Q: What does PBE0-D3(BJ)/SMD//B3LYP-D4 give for the aqueous cleavage of the Ge-H bond of GeH3-H by OH⁻ with N(CH3)4⁺ (3 further explicit waters, etchant at 1 mol/L, its parts already together, associative path) (remark: this method missed its lab check; no saddle was found, so a constrained structure stands in for it)?
A: The ΔG of TS2 vs. separated reactants (Ge–H cleavage, 25 °C) is 114.2 kJ/mol.

Q: What does RPBE ΔSCF on r2SCAN+rVV10 geometries give for a Si atom (in Cl3Si; bonded to 3 Cl, and to N of the surface) of the adsorbed product of the step N-H* + SiCl4 → N-SiCl3* + HCl on TiN(111), with a full layer of NH in the places of the next N (coverage 1.08 per nm²) (remark: its lab check passed, but had no case like this; an idealized termination; the product may have lower forms)?
A: The binding energy of the Si 2p3/2 photoemission line (zero at the Fermi level, calibrated using one measured line) is 102.67 eV.

Q: What does r2SCAN ΔSCF on r2SCAN+rVV10 geometries give for a V atom (in ClH2NOV; bonded to O, N and Cl, and to O of the surface) of the adsorbed product of the step O-VOCl2* + NH3 → O-VOCl(NH2)* + HCl (earlier: VOCl3 binds at O-H and loses Cl as HCl) on α-cristobalite SiO2(101) with 4.9 Q³ silanols/nm² (surface coverage 0.61 nm⁻²) (remark: not checked against measurements; the product may have lower forms; less sure, as electrons probably drifted into a level that the hole pulls down; less sure for a transition metal in a compound)?
A: The V 2p3/2 core-level shift relative to V bonded to O and 3 Cl in gas-phase VOCl3 is -1.23 eV and the final-state effect on the V 2p3/2 BE shift, referenced to V bonded to O and 3 Cl in the gas-phase VOCl3 molecule is -0.76 eV.

Task: estimate the r2SCAN+rVV10//rev-vdW-DF2 result for Ir(CH2CHCH2)(CO)3* dissociation into Ir(CO)3* and CH2CHCH2* on O-precovered Ir(111) (7.4 O/nm²) (in-plane cell area 1.61 nm²) (remark: the same calculation in rev-vdW-DF2 missed its lab check on clean surfaces' barriers; a ligand is bound by another atom than usual; an adsorbed state may be short-lived; the barrier may be far too high, as the path may not begin at the reactant's lowest pose; a lower path, on which other bonds change too, may exist).
Answer: transition-state energy relative to the adsorbed reactant 1.50 eV

Task: estimate the r2SCAN result for nitrogen at an interstitial site in ZrSiO4 (space group I4_1/amd, tetragonal) (remark: the spin is unsure; a lower state may be missing; the guest may have taken a host atom's site).
Answer: no. of unpaired electrons for defect charge -3 0.0

Task: estimate the HSE06 on r2SCAN geometries result for an O atom (bonded to 3 In; 3.86 Å from the defect) at an O vacancy holding two H (charge 0; as two H on metals; the missing O was bonded to 1 In and 2 Ga; nearest metals Ga at 2.0 Å, In at 2.1 Å, Ga at 2.5 Å, In at 3.0 Å and Ga at 3.4 Å) in amorphous In-Ga-Zn-O (In:Ga:Zn = 2:3:1) (remark: such values missed their lab check; a learned potential made the glass).
Answer: ¹⁷O NMR quadrupolar coupling parameter C_Q 5.14 MHz

Q: What does r2SCAN give for a Ga atom (neighbours O at 1.86, 1.88, 1.91, 2.02 and 2.06 Å; nearest metal Ga at 2.90 Å; 4.49 Å from the defect) at an O vacancy with one H 2.9 Å away (charge 0; as H on metal; the missing O was bonded to 3 Ga; the metals nearest to the vacant site are Ga at 1.4 Å, Ga at 1.8 Å, Ga at 2.6 Å, Ga at 3.4 Å and Ga at 3.5 Å) in amorphous Ga2O3 (remark: not checked against measurements; a learned potential made the glass; this method's Ga and In couplings were 30 to 70% too small in two measured radicals; the isotropic part lacks core polarization; this form is never the stable one in HSE06)?
A: The isotropic hyperfine coupling a_iso of gallium-69 is 38.5 MHz, the smallest-magnitude principal value of the ⁶⁹Ga hyperfine tensor is 34.6 MHz, the intermediate-magnitude ⁶⁹Ga A-tensor principal component is 35.6 MHz and the largest-magnitude ⁶⁹Ga A-tensor principal component is 45.2 MHz.

Task: estimate the HSE06-D3(BJ)//r2SCAN+rVV10 result for the reaction Hf* + 4 F* + Si(CH3)3(OCH3)(g) → Hf vacancy + HfF3(OCH3)(g) + SiF(CH3)3(g) at a top Hf atom (originally bonded to 6 F; already out on the surface, 6.3 Å from its lattice site) on fluorinated (-111) facet of m-HfO2 carrying 18.3 F per square nanometre (for a reconstructed variant of the surface, lateral cell area 1.31 nm²) (remark: r2SCAN+rVV10 missed its lab check on which materials etch; the surface has many rebuilt forms, and lower ones may exist; the surface is metastable, as it has a lower form).
Answer: overall ΔE per removed atom 2.27 eV

Task: estimate the rev-vdW-DF2//r2SCAN+rVV10 result for the reaction O-H* + AlMe2(OiPr) → O-AlMe(OiPr)* + CH4 (first ligand exchange) on Si(100)-(2×1), with one OH and one H on each dimer, and every OH on the same side of the row (1.18 nm² cell) (remark: r2SCAN+rVV10 missed its lab check on barriers).
Answer: forward barrier from the adsorbed state 0.74 eV, ΔE‡ relative to separated reactants -0.89 eV and reverse barrier height measured from the adsorbed product state 1.37 eV

Q: What does RPBE on rescaled r2SCAN geometries give for He migration by the interstitial mechanism in Ta2N (space group P-31m) (remark: not checked against measurements; reaching this path from the most stable site may cost more)?
A: The E_m in the (001) plane (w/o ZPE) is 0.24 eV and the activation energy for migration in the (001) plane including r2SCAN zero-point energy is 0.20 eV.

Q: What does r2SCAN+rVV10//rev-vdW-DF2 give for MoOI2* → MoI2* + O* on the Mo/Si-terminated (110) surface of tetragonal MoSi2 (remark: this method puts whole depositions too far uphill)?
A: The energy of reaction with all species adsorbed separately is 0.43 eV.

Task: estimate the RPBE + harmonic transition-state theory on rescaled r2SCAN geometries and vibrations result for Ar migration by the interstitial mechanism in TiSi2 (space group Cmcm) (on the way Ar takes a site of Si and pushes that atom out, in the fastest direction, along [001]) (remark: not checked against measurements; the lowest interstitial has a host atom off its site, which may take a high barrier to reach; the small cell strains the interstitial, raising its energy; the small cell strains the saddle, raising its energy; the barrier within one plane is at rougher settings; one saddle of the network is mostly a move of host atoms, with an assumed prefactor; one hop wasn't confirmed by a DFT saddle, so a barrier may be higher; a lower path may have been missed; most of the impurity would be trapped at vacancies, so a measured diffusivity would be lower; reaching this path from the most stable site may cost more).
Answer: common logarithm of the diffusion constant in m² s⁻¹ at 100 °C -17.9, common logarithm of the diffusion constant in m² s⁻¹ at 400 °C -13.1, common logarithm of the diffusion constant in m² s⁻¹ at 800 °C -10.9, diffusion activation energy Q (from the slope of the Arrhenius plot at 400 °C) 0.80 eV and log₁₀ of the diffusivity prefactor in m²/s at 400 °C -7.1

Task: estimate the r2SCAN ΔSCF result for a Ga atom (neighbours O at 1.90, 1.95, 1.95 and 2.04 Å; H at 1.70 Å; nearest metal Zn at 2.84 Å; 1.7 Å from the defect) at an O vacancy holding one H (charge +1; as H on metal; the missing O was bonded to 1 In, 1 Ga and 1 Zn; nearest metals Ga at 2.1 Å, Zn at 2.1 Å, In at 2.7 Å, Ga at 2.7 Å and Zn at 3.1 Å) in amorphous In-Ga-Zn-O (In:Ga:Zn = 1:4:1) (remark: not checked against measurements; a learned potential made the glass; without the cell's charged background, about 0.2 eV higher per unit of positive charge).
Answer: Ga 2p XPS binding energy shift vs. the mean over Ga atoms in the defect-free film -0.06 eV

Q: What does ωB97M-V/SMD//B3LYP-D4 give for H3O⁺-mediated Ge–Si bond hydrolysis in GeH(SiH3)2–SiH3 (SiGe cluster model) in aqueous solution (3 more waters included explicitly, 1 mol dm⁻³ etchant, proceeds directly with no adduct) (remark: this method missed its lab check)?
A: The Gibbs free energy of association of the separated reactants into the reactant complex at 25 °C is 36.3 kJ/mol, the ΔG(25 °C) for separated reactants → TS (Ge–Si cleavage with Ge–O formation and 2 H transfers) is 208.5 kJ/mol and the G_rel of the product complex (25 °C, reference: infinitely separated reactants) is 45.9 kJ/mol.

Q: What does RPBE on rescaled rev-vdW-DF2 geometries give for inward diffusion of O at the Si-terminated NbSi2(10-12) surface (1.0 O atoms/nm², from its most stable site on the surface to that up to 2.15 Å deep) (remark: not checked against measurements; the saddle leads to a state with a displaced host atom)?
A: The overall energy barrier without zero-point correction is 2.22 eV.

Q: What does r2SCAN give for a Zn atom (bonded to 4 O; 3.71 Å from the defect) at interstitial H (charge +1; as a hydroxyl; nearest metals Zn at 2.2 Å, Zn at 2.4 Å, Zn at 2.5 Å, Zn at 2.6 Å and Zn at 3.0 Å) in amorphous InZnO_x (In/Zn = 1/5) (remark: such values missed their lab check; a learned potential made the glass; includes a lasting rearrangement of the glass)?
A: The electric quadrupole interaction constant C_Q(⁶⁷Zn) is 8.2 MHz and the EFG asymmetry parameter η is 0.66.